Computed values

compound & symmetry & case & method & work function φ [eV] \\
\hline
Ti8C5 & R-3m & (01-12) surface, ending in Ti4C3 over Ti4C2 & DFT-r2SCAN & 3.96 \\